DFT results

Formula & System & Functional & C-H bond length in the transition state (breaking bond) [Å] & abs(ν$_{imag}$) at the TS, rigid slab [cm^-1] & net Bader charge on the adsorbate in the activated complex [e] & ΔZPE‡ (forward) [eV] \\
\hline
(CH$_{3}$)$_{3}$CNH$_{2}$* → CH$_{3}$C(CH$_{2}$)(CH$_{3}$)NH$_{2}$* + H* on Ir(111) at a MeCp precoverage of 1.9 nm⁻² & surface cell area 1.61 nm² & rev-vdW-DF2 & 1.48 & 830 & 0.14 & -0.13 \\